Calculated properties

Ni₂PdGe₂ (Pm, #6) by PET-OMat-S (machine-learned potential) => bulk modulus B0 145 GPa
MoHf₂Si₂ (P4/mbm, #127) by r2SCAN meta-GGA => formation energy per atom -0.82 eV/atom
KNaPdS2 (Cmc21), (010) surface, 22.0 Å film by HSE06 hybrid DFT => ⟨dNN⟩ 2.596 Å, height difference between the highest and lowest nuclei in the film 21.11 Å, shortest interatomic contact 2.348 Å
Au₂Ba₈P (C2/m, #12) by DFT (PBEsol) (remark: without LO-TO splitting) => maximum zone-center phonon frequency (no LO-TO splitting) 195 cm^-1
Ta9ReSi17 (C2) by HSE06 hybrid DFT => DOS within ~0.4 eV of EF 0.288 states/eV per atom
In₂SrBa₂As₄(010) surface (C2/m, #12), 8.7 Å thick film by PET-OMAD-S (machine-learned potential) => surface energy σ 0.64 J/m^2
Bi₂Sn₃PdSr₃(10-10) surface (P-62m, #189), 14.1 Å thick film by WC (remark: doubtful: it includes the strain energy of another functional's geometry) => surface energy σ 0.54 J/m^2
Y₂BaO₂(100) surface (I4/mmm, #139), 7.9 Å thick film by HSE06 hybrid DFT => calculated band gap 0.00 eV
RuLi₃O₄ (P2/c, #13) by HSE06 hybrid DFT => calculated largest Eg near the Fermi energy 2.755 eV, calculated HOMO-LUMO energy gap ΔEHL 2.755 eV, maximum site-projected spin moment 1.707 μ_B
Cu₅PdBaP₂ (P4/mmm, #123), As_P, site fraction 1/8 by r2SCAN meta-GGA => unit-cell parameter a 4.171 Å, lattice parameter c 8.621 Å, average of the 5 shortest interatomic distances from the doping site 2.432 Å, change in average atomic volume 0.619 %
SnPdSe₄ (C2/m, #12) by r2SCAN+D3(BJ) => unit-cell parameter a 11.59 Å, lattice parameter b 3.781 Å, lattice parameter c 6.477 Å
PdRhAs, (10-10)-oriented slab, ≈11-Å-thick layer, indices in the ordered crystal's lattice basis by DFT (PBEsol) => unit-cell parameter a 3.663 Å, lattice parameter b 6.424 Å, ⟨dNN⟩ 2.435 Å, height difference Δz between the highest and lowest atoms 9.607 Å
MnZr₆S₂ (P31m, #157) by HISS => maximum site-projected spin moment 3.252 μ_B
Pd₂Co₅Fe(11-20) surface (P3m1, #156), 5.1 Å thick film by DFT (PBEsol) => net magnetic moment μ 1.52 Bohr magnetons per atom
Mo₂WSi₆ (Fmmm, #69) by HSE12+SOC => calculated band gap 0.00 eV
Al₃Cu₇ (C2/m, #12) by r2SCAN meta-GGA => unit-cell parameter a 13.24 Å, lattice parameter b 3.757 Å, lattice parameter c 5.116 Å, calculated density 7.129 g/cm3, ⟨dNN⟩ 2.531 Å, cell angle beta (conventional cell) 105.8 °
PtMg₂Sr(11-20) surface (R3m, #160), 11.5 Å thick film by optB88-vdW (remark: doubtful) => DOS within ~0.2 eV of EF 0.439 states/eV per atom
TaPtS2Se2, Cl substituting for Se (next to 2 Pt and 1 Ta) in a sheet, 12.5% Cl by DFT (PBEsol) => DOS within ~0.4 eV of EF 0.239 states/eV per atom
In₃AgZr₅ (P6₃/mcm, #193), neutral V_Zr (14-fold site), 36-atom supercell, referenced to the pure elements by r2SCAN meta-GGA => E_f 2.52 eV
Au₃BaGe (P4/nmm, #129) by DFT (PBEsol) => average volume per atom 22.9 Å³ per atom
MgMnF4 (C2/c), (001) surface, 7.3 Å film by r2SCAN meta-GGA => valence band maximum below the vacuum level 6.24 eV
CdI₂, S_I in a sheet, site fraction 1/24 by r2SCAN meta-GGA => unit-cell parameter a 4.278 Å, height difference Δz between the highest and lowest atoms 3.573 Å, average of the 3 shortest interatomic distances from the doping site 2.623 Å, ΔA_atom/A_atom -0.433 %
SbSe₂ (C2/m, #12), two-dimensional structure, 2 ML by SevenNet-l3i5+D3(BJ) (machine-learned potential) => energy of cleavage 0.44 J/m^2
AgMgSb (I-4c2, #120) by mBEEF => DOS within ~0.4 eV of EF 0.091 states/eV per atom